Computed values

## WYF$_6$ (#225), biaxially strained by +1% in the (001) plane, cell otherwise fixed
r²SCAN results
DOS near E$_F$ (about ±0.2 eV): 1.740 states/eV per atom
strain energy per atom: 2.478 meV atom⁻¹
⟨σ$_∥$⟩ (tension positive): 2.429 GPa

## Li$_2$RbTlTeSe (#6)
PET-OMat-S (machine-learned potential) results
volume: 29.1 Å3/atom

## tungsten digermanide (WGe$_2$) (#62)
r²SCAN results
reflectance (589 nm): 45.66 %
refractive index n (λ = 589 nm): 4.869
refractive index n (λ = 193 nm): 2.256
extinction coefficient at 193 nm: 3.699

## BaYTi2O6 (P4/mmm)
HSE results
theoretical energy band gap: 0.00 eV

## PtRhCo8 (P4/m), +1% biaxial strain in the (001) plane
r²SCAN results
remark: doubtful
strain energy per atom: 1.050 meV atom⁻¹

## HgCd$_2$S$_2$Te (#8)
r²SCAN results
ΔH$_f$: -0.51 eV atom⁻¹

## Rb$_2$GeClBr$_5$ (#107), (001) in-plane biaxial strain of +2.4%
PBEsol+D3 results
theoretical energy band gap: 1.08 eV

## LaZrAgN (Cmcm)
PET-MAD-S 1.6 (machine-learned potential) results
ΔH$_f$: -1.06 eV atom⁻¹

## NaAu3ZrTe4 (P-42m), -3.6% biaxial strain in the (100) plane, other dimensions held
GGA-PBEsol results
remark: doubtful
directional harmonic mean hole mass ⟨1/m$_h$*⟩⁻¹: 0.504 m₀

## GaB$_2$As$_3$ (#186)
HSE results
theoretical energy band gap: 0.59 eV

## PtMn$_5$ (#189)
GGA-PBEsol results
K$_0$: 312 GPa

## Ti2PtNiSi2 (R3m), +1.2% uniaxial strain along [11-20]
HSE results
theoretical energy band gap: 1.30 eV

## PtFe6Ni7 (P4/mmm)
GGA-PBEsol results
magnetization M: 1.43 μB per atom

## CuPdHf (#107), biaxially strained by -1.5% in the (110) plane, cell otherwise fixed
r²SCAN results
DOS near E$_F$ (about ±0.2 eV): 0.354 states/eV per atom
average band velocity magnitude at E$_F$: 5.383 10⁵ m/s
strain energy per atom: 9.734 meV atom⁻¹
⟨σ$_∥$⟩ (tension positive): -6.817 GPa

## SbSeCl (Pm)
HSE06+D3(BJ) results
theoretical energy band gap: 1.20 eV

## tungsten dioxide (WO$_2$) (#61)
GGA-PBEsol results
DOS near E$_F$ (about ±0.4 eV): 0.360 states/eV per atom

## Nb$_3$Si$_2$ (#127), (110) in-plane biaxial strain of -3%
GGA-PBEsol results
volume: 15.0 Å3/atom

## Mo$_3$Ti$_3$CN$_5$ (#156)
HSE results
theoretical energy band gap: 0.00 eV

## FeAg$_8$ (#139)
GGA-PBEsol results
remark: not the ground state
volume: 16.2 Å3/atom

## MoTi$_2$Ge$_2$ (#127)
GGA-PBEsol results
DOS near E$_F$ (about ±0.2 eV): 0.394 states/eV per atom
isotropic shear modulus μ (Hill approximation): 90.95 GPa
polycrystalline Young's modulus (Hill): 231.9 GPa
C$_{13}$: 101.1 GPa
C$_{33}$: 239.1 GPa
C$_{44}$: 119.2 GPa

## Al$_4$CoRu$_3$ (#65)
PET-OMat-S (machine-learned potential) results
ΔH$_f$: -0.62 eV atom⁻¹

## Al$_2$In$_2$NSb$_3$ (#25)
r²SCAN results
ΔH$_f$: -0.20 eV atom⁻¹

## TaSrNO$_2$ (#46)
evGW0@r2SCAN results
theoretical smallest valence-to-conduction band gap at the same k-point: 1.890 eV
observed: TaSrNO2 (I4/mcm): optical gap 2.1 eV (powder, diffuse reflectance onset)

## Cu$_2$Sr$_2$SiGe$_3$ (#38)
optB88-vdW results
ΔH$_f$: -0.40 eV atom⁻¹

## ordered In$_{0.5}$Ga$_{0.5}$S (#156), constrained to the InGaSe$_2$ lattice
rev-vdW-DF2 results
theoretical smallest valence-to-conduction band gap at the same k-point: 0.427 eV

## NiSr$_2$O$_2$Cl$_2$ (#139), spin-polarized, FM
HSE results
remark: doubtful: the run may have ended in a false, metastable or unconverged electronic or spin state
magnetization M: 0.00 μB per atom

## SnPbLi$_2$S$_2$Se$_2$ (#3), (001) in-plane biaxial strain of +1.5%
GGA-PBEsol results
volume: 23.5 Å3/atom

## CuAu$_3$Re (#15)
GGA-PBEsol results
DOS near E$_F$ (about ±0.2 eV): 0.821 states/eV per atom
spin polarization near the Fermi level: 1.87 %
max. atomic spin moment m$_s$: 0.996 Bohr magnetons

## ZnHgV2O7 (C2/m), C2 order with 67% unlike pairs
HSE results
optical absorption threshold at 10 per micron: 3.798 eV
reflectance (589 nm): 15.27 %
refractive index n (λ = 589 nm): 2.283
extinction coefficient at 589 nm: 0.000
refractive index n (λ = 193 nm): 2.267
extinction coefficient at 193 nm: 1.107

## SbNO (#24)
LDA results
remark: doubtful: it relaxed to a cell whose proportions differ from the given one's by over 8%
directional harmonic mean hole mass ⟨1/m$_h$*⟩⁻¹: 2.404 m₀

## Cu$_8$PtCo$_2$ (#12)
r²SCAN results
mean distance between the copper site and the 12 closest atoms: 2.567 angstrom

## MgSrO$_4$ (#5)
HLE17 results
directional harmonic mean hole mass ⟨1/m$_h$*⟩⁻¹: 2.194 m₀